Calculated properties

| Formula | Symmetry | Case | Functional | Result | lab value |
|---|---|---|---|---|---|
| ordered MgTe0.25Se0.75 | #221 | +2% biaxial strain in (111), no Poisson relaxation | PBEsol | lowest optical phonon at the zone centre (negative if imaginary) 50.17 cm⁻¹ | - |
| TiTa4 | R-3m | -2.4% biaxial strain in the (0001) plane | PET-OMAD-S (machine-learned potential) | lowest optical phonon at the zone centre (negative if imaginary) 87.45 cm⁻¹ | - |
| TlGaS2 | I4/mcm | - | r2SCAN | lowest optical phonon at the zone centre (negative if imaginary) -60.65 cm⁻¹ | - |
| Sc3AgAl3Ge2 | P-62m | - | PET-OMAD-S (machine-learned potential) | lowest optical phonon at the zone centre (negative if imaginary) 97.97 cm⁻¹ | - |
| CsBr3 | R-3m | - | r2SCAN | lowest optical phonon at the zone centre (negative if imaginary) 50.61 cm⁻¹; mean electronic relative permittivity 3.519; long-wavelength refractive index (mean over directions) 1.876; birefringence (extraordinary less ordinary index) 0.690 | - |
| TaMoAs2 | #44 | - | LDA | lowest optical phonon at the zone centre (negative if imaginary) 128.2 cm⁻¹ | - |
| Si2N2O (disilicon dinitride oxide) | #36 | +3.38% shear deformation between [001] and [100] | PBEsol | lowest optical phonon at the zone centre (negative if imaginary) 177.6 cm⁻¹; mean electronic relative permittivity 3.408; long-wavelength refractive index (mean over directions) 1.846 | unstrained Si2N2O (sinoite, Cmc21): refractive index 1.74 (at 589 nm, least principal value) |
| MnAg2SnTe4 | #121 | - | MACE-MPA-0 (machine-learned potential) | lowest optical phonon at the zone centre (negative if imaginary) 38.90 cm⁻¹ | - |
| MgP4O8 | #2 | - | r2SCAN | lowest optical phonon at the zone centre (negative if imaginary) -486.1 cm⁻¹ | - |
| CuIn2AsSe2 | #119 | - | SOGGA | lowest optical phonon at the zone centre (negative if imaginary) 43.69 cm⁻¹ | - |
| CdZnGe2Bi4 | #82 | - | PBEsol | lowest optical phonon at the zone centre (negative if imaginary) 17.45 cm⁻¹ | - |
| RuSi2 | #140 | at the lattice parameters of CoSi2 | PBEsol | lowest optical phonon at the zone centre (negative if imaginary) -115.4 cm⁻¹ | - |